Benchmark for CrI2 (C2/m)

Formation energy: calculated: r2SCAN+U+rVV10 -0.569 eV/atom; r2SCAN+rVV10 -0.593 eV/atom | lab: -158.2 kJ/mol, or -0.5465 eV/atom (formation enthalpy, monoclinic, 298 K)
Density: calculated: r2SCAN+U+rVV10 5.02 g/cm³; r2SCAN+rVV10 5.07 g/cm³ | lab: 5.196 g/cm³ (monoclinic)